According to GGA-PBEsol, Cd2ZnS2Se (Imm2) (-1.6% (010) biaxial strain) has an average volume per atom of 23.4 Å³ per atom.
At the rev-vdW-DF2 level, Ru2Cl3Br3 (Amm2) (+3% uniaxial strain along [100], other dimensions held) shows an average nearest-neighbor distance of 2.424 Å, a shortest Ru nearest-neighbour distance of 2.381 Å and a longest center-to-vertex distance in the Ru coordination polyhedron of 2.494 Å.